orthorhombic AlGa₂Co₆Ta₃ (space group Immm); r²SCAN; maximum on-site magnetic moment: 1.17 Bohr magnetons; saturation magnetization: 0.45 T; magnitude of the spin polarisation P at the Fermi energy: 100 %; FM stabilisation energy against the most favourable competing order: 118 meV per magnetic atom
triclinic Mn₉Li₄O₂₀ (space group P1̄); r2SCAN+U (remark: the magnetic order is undecided); maximum on-site magnetic moment: 2.69 Bohr magnetons; saturation magnetization: 0.92 T; FM stabilisation energy against the most favourable competing order: 0.0 meV per magnetic atom
Ti2CBi (space group R-3m); r²SCAN (remark: the magnetic order is undecided); maximum on-site magnetic moment: 0.10 Bohr magnetons; saturation magnetization: 0.05 T; magnitude of the spin polarisation P at the Fermi energy: 14 %; FM stabilisation energy against the most favourable competing order: 1.5 meV per magnetic atom
tetragonal La₇CsAs₄Te₂Se (space group I4̄m2); r2SCAN+rVV10 (remark: the magnetic order is undecided); maximum on-site magnetic moment: 0.06 Bohr magnetons; saturation magnetization: 0.02 T; magnitude of the spin polarisation P at the Fermi energy: 12 %
tetragonal Mo₂Th₇O₁₆ (space group I4/mmm); r²SCAN; maximum on-site magnetic moment: 0.59 Bohr magnetons; saturation magnetization: 0.00 T; FM stabilisation energy against the most favourable competing order: -78.5 meV per magnetic atom
trigonal LiB₃₈N₃₈ (space group P3̄); r2SCAN+rVV10 (remark: the magnetic order is undecided); maximum on-site magnetic moment: 0.08 Bohr magnetons; saturation magnetization: 0.02 T
monoclinic Y₈Rh₅O₁₂H₄Se₄S₄ (space group P2/m); r2SCAN+D4 (remark: the magnetic order is undecided); maximum on-site magnetic moment: 0.30 Bohr magnetons; saturation magnetization: 0.02 T; magnitude of the spin polarisation P at the Fermi energy: 4 %; FM stabilisation energy against the most favourable competing order: 0.0 meV per magnetic atom
tetragonal Pt₈Ni₈B (space group I4/mmm); r²SCAN; maximum on-site magnetic moment: 1.00 Bohr magnetons; saturation magnetization: 0.49 T; magnitude of the spin polarisation P at the Fermi energy: 65 %; FM stabilisation energy against the most favourable competing order: 32 meV per magnetic atom
HfTa9O25 (space group P-1); r²SCAN (remark: the magnetic order is undecided); maximum on-site magnetic moment: 0.08 Bohr magnetons; saturation magnetization: 0.02 T; magnitude of the spin polarisation P at the Fermi energy: 54 %; FM stabilisation energy against the most favourable competing order: 0.0 meV per magnetic atom
rhombohedral RbFeCO₆Se (space group R3); r2SCAN+U+rVV10; maximum on-site magnetic moment: 3.99 Bohr magnetons; FM stabilisation energy against the most favourable competing order: -22.5 meV per magnetic atom
tetragonal V₄SrO₉ (space group P4/n); r2SCAN+U (remark: the magnetic order is undecided); maximum on-site magnetic moment: 0.70 Bohr magnetons; saturation magnetization: 0.00 T; FM stabilisation energy against the most favourable competing order: -3 meV per magnetic atom
hexagonal CrGe₂ (space group P6₂22); r²SCAN; maximum on-site magnetic moment: 2.98 Bohr magnetons; saturation magnetization: 0.00 T; magnitude of the spin polarisation P at the Fermi energy: 0.00 %; FM stabilisation energy against the most favourable competing order: -178 meV per magnetic atom
orthorhombic ScGe₂VSe₆ (space group F222); r2SCAN+rVV10; maximum on-site magnetic moment: 1.68 Bohr magnetons; saturation magnetization: 0.00 T; magnitude of the spin polarisation P at the Fermi energy: 0.00 %; FM stabilisation energy against the most favourable competing order: -27.5 meV per magnetic atom
Y18MnMo5O36 (space group P-3); r2SCAN+U (remark: the magnetic order is undecided); maximum on-site magnetic moment: 4.31 Bohr magnetons; saturation magnetization: 0.10 T; FM stabilisation energy against the most favourable competing order: -1 meV per magnetic atom
triclinic dimanganese boride (space group P1̄); r²SCAN (remark: the magnetic order is undecided); maximum on-site magnetic moment: 3.90 Bohr magnetons; saturation magnetization: 0.51 T; magnitude of the spin polarisation P at the Fermi energy: 6 %; FM stabilisation energy against the most favourable competing order: -115 meV per magnetic atom
Ca12CoMn3Zr16O48 (space group P1); r²SCAN (remark: the magnetic order is undecided); maximum on-site magnetic moment: 4.18 Bohr magnetons; saturation magnetization: 0.09 T; FM stabilisation energy against the most favourable competing order: -3 meV per magnetic atom